H interstitial in the interfacial region of Al$_2$O$_3$ on In-terminated (001) InP, 6.1 Å into the InP from interface 2, the lower cation-terminated (001) face of InP against Al2O3, bonded to 1 P at charge +1, bonded to 1 In at charge -1
functional: HSE
remark: one site in one model; one charge is only metastable; this method missed its lab check; includes rebonding
vertical CTL from q = 0 to q = +1 with respect to the InP VBM: 0.74 eV
ionic relaxation energy in charge state +1 after a vertical transition from charge state 0: 0.78 eV
ΔQ between the relaxed geometries of charge states +1 and 0: 7.8 amu^½ Å